Simulation summary

crystal  space group  system  method  computed lowest direct bandgap [eV]
CaGeP2O8  C2/m  on the lattice of SrGeP2O8  HSE06  6.337